[PBEsol+D3(BJ)] KCNSe in P2₁/c, Na substitutional on K, substitution level 1/8 (remark: doubtful: it includes the strain energy of another functional's geometry): substitutional energy = 0.37 eV
[hybrid DFT (HSE06)] CdIn₄As₄Se in R3m, (11-20) face, thickness t = 4.3 Å: specific surface energy = 0.39 J m⁻²
[LAK] Cs4Pb2Cl4IBr3 in Amm2 (remark: doubtful: it includes the strain energy of another functional's geometry): mixing energy relative to Cs₂PbCl₂Br₂ and Cs₂PbCl₂I₂ in the I4/mmm structure = 2.425 meV per atom
[DFT-LDA] Co₂SnGe in P2₁/c, (010) face, thickness t = 9.4 Å: E_vac − EF = 4.59 eV